HSE06 run on IGZO (InGaZnO4) in P2/m, monoclinic, defect pair of tungsten at the indium position and a zinc vacancy defect, cation-ordered model, 6-fold O-coordinated In site, mean neighbour distance 2.19 Å, spin moment 0 μB at charge +1 and 1 μB at charge 0 (remark: such values missed their lab check) finished: emission bandwidth at 0 K for hole capture by a center of charge 0 = 0.47 eV
HISS run on hexagonal lanthanum oxide, carbon at the lanthanum position, M_tot = 1 μ_B at q = -2, M_tot = 2 μ_B at q = -3, metastable state at q = -3 (remark: it has rearranged away from the named sites; one charge is never the lowest (negative U); the same atoms are lower as another defect; the host also self-traps holes; such values missed their lab check) finished: emission bandwidth at 0 K for hole capture by a center of charge -3 = 0.46 eV
HISS run on wurtzite aluminum nitride in P6_3mc, hexagonal, nitrogen self-interstitial, total magnetization (μB): 1 for q = 0, 0 for q = -1 (remark: such values missed their lab check) finished: emission bandwidth at 0 K for hole capture by a center of charge -1 = 0.55 eV
HISS run on β-gallium oxide in C2/m, monoclinic, defect pair of nitrogen at the oxygen position and a hydrogen interstitial, at the O site with 3 Ga neighbors (average distance 1.91 Å), spin moment 1 μB in the +3 charge state and 0 μB in the +2 charge state, with the +2 charge state in a metastable structure (remark: the pair isn't bound at some charges; such values missed their lab check) finished: emission bandwidth at 0 K for electron capture by a center of charge +3 = 0.52 eV